First-principles data

[r2SCAN+rVV10] rock salt AlN with Ga on 8.33% of the cation sites and La on 8.33% of the cation sites, stress-free, one quasi-random Al40Ga4La4N48 cell: volume per cation site = 18.65 Å^3
[HSE06 hybrid DFT] bixbyite In2O3, Te_O center, in its lowest form at each charge (remark: not checked against measurements): minimum principal component of the elastic dipole tensor for q = 0 (positive = expansive) = 22.9 eV, median of the three elastic dipole tensor eigenvalues for the defect with charge 0 (positive when the crystal tends to expand) = 26.2 eV, maximum eigenvalue of the elastic dipole tensor P_ij for q = 0 (positive = expansive) = 36.0 eV
[r2SCAN+rVV10//rev-vdW-DF2] HfBr4* → HfBr3* + Br* on Hf/N-terminated HfN(100) (remark: this method puts whole depositions too far uphill): reaction energy with each species adsorbed separately = 0.51 eV
[DD-r2SCAN] monoclinic HfO2 in P2_1/c, N_O-Sc_Hf, in its lowest form at each charge (remark: the spin is unsure; not checked against measurements): (2+/+) double donor level above the valence band = 1.86 eV, d(E_T − E_V)/dp, +2/+1 level = 6 meV/GPa, pressure coefficient of the depth of the (+2/+1) charge transition level below the conduction band edge = 1 meV/GPa